vacant O site near the boundary between non-crystalline La2O3 and non-crystalline SiO2, 1.2 Å into the amorphous SiO2 from interface 1, total charge 0, reaction: Si-Si + a free H atom → Si• + H-Si, or a bridge of H / RPBE (remark: one path at one site in one model; may include a change elsewhere in the stack; the start is hardly a minimum; not checked against measurements) / relative energy of the initial state, neutral site plus free H atom as reference -0.03 eV